Simulation summary

[r2SCAN] FeV3 (Pm-3n, cubic): volume = 12.4 A^3/atom
[r2SCAN+rVV10] Au3Bi2K2Na (R3m, rhombohedral): density = 8.14 g/cm³, formation energy with respect to competing phases = 13 meV atom⁻¹, cohesive energy per atom = 2.81 eV per atom
[r2SCAN+rVV10] AsBa3I3 (I4132, cubic): net magnetization = 0.00 μB/atom
[r2SCAN+U] BCFeMnO6 (P2/c, monoclinic): net magnetization = 0.00 μB/atom
[r2SCAN] LaO6Ta2 (C2/c, monoclinic) (remark: the magnetic order is undecided): maximum local moment m_max = 0.17 μ_B, magnetization = 0.00 T, spin polarization ratio at the Fermi energy (absolute value) = 0.0 %, ferromagnetic stabilization energy relative to the lowest competing magnetic order = -1 meV per magnetic atom
[RPBE] Br4Cs2I2Pd (I4/mmm, tetragonal), compare: structure: GGA-RPBE energy gap = 0.65 eV
[HSE06] PbBiO2I (P4/nmm): theoretical E_g (direct) = 0.57 eV, density = 7.64 g/cm³
[r2SCAN] Cu2Sn2Sr (I4/mmm, tetragonal): net magnetization = 0.00 μB/atom